First-principles data

Formula  Symmetry  Case  Method  Remark  Result
NiTaP(0 1 0)  Pnma  7.1 Å film  HSE06  doubtful: it includes the strain energy of another functional's geometry  γ_surf 2.41 J/m2
InBiZnS4  Imma  neutral V_S center (next to 1 Bi, 2 In and 1 Zn), 28-atom cell, from the pure elements  HSE06  doubtful: it includes the strain energy of another functional's geometry  formation energy 1.75 eV
CaCo2Si2  I4/mmm  (100) surface, 9.6 Å film  HSEsol  -  electronic density of states near the Fermi level (within about 0.2 eV) 0.347 states/eV per atom
D022 NbAl3  I4/mmm  Co substituting for Nb, 1 in 9  SCAN+rVV10  -  electronic density of states near the Fermi level (within about 0.4 eV) 0.203 states/eV per atom
Zr4HfN  P-1  -  PBEsol  doubtful: it relaxed to a cell whose proportions differ from the given one's by over 8%  E_form -0.67 eV atom⁻¹
Al5IrFe4(1 1 0)  P4/mmm  6.1 Å film  HISS  -  electronic density of states near the Fermi level (within about 0.2 eV) 0.237 states/eV per atom; spin polarization P close to the Fermi level 12.05 %; largest atomic spin magnetic moment 2.800 μB
CuAg3Sb4  Cm  -  RPA@r²SCAN  doubtful: it includes the strain energy of another functional's geometry  E_form 0.16 eV atom⁻¹
CuNiSrSi  R3m  -  HSE06  -  electronic density of states near the Fermi level (within about 0.2 eV) 0.356 states/eV per atom; mean Fermi speed 6.892 10⁵ m/s